Formula & Symmetry & Case & Functional & QP band gap E$_{g}$ (G0W0/HSE06, with SOC) [eV] & Conduction-band-edge exchange splitting ΔE$_{ex}$ (G₀W₀/HSE06 + SOC) [eV] & Onset of unoccupied d states measured from E$_{C}$ (G0W0+SOC, HSE06 starting point) [eV] \\
\hline
Zn$_{2}$GaMoO$_{5}$ & R3m & start: HSE06 & spin-polarised G₀W₀@HSE06 (with r2SCAN+U's spin-orbit coupling added) & 2.15 & 0.00 & 1.97 \\
FeVO$_{3}$ & R-3 & start: HSE06 & spin-polarised G₀W₀@HSE06 (with r2SCAN+U's spin-orbit coupling added) & 1.63 & 1.92 & 0.00 \\
CuFe(BO3)2 & R-3 & start: HSE06 & spin-polarised G₀W₀@HSE06 (with PBEsol+U's spin-orbit coupling added) & 2.57 & 1.72 & 0.00 \\
Mg6Ni3Fe2O12 & C2/m & start: HSE06 & spin-polarised G₀W₀@HSE06 (with r2SCAN+U's spin-orbit coupling added) & 4.13 & 2.05 & 0.00 \\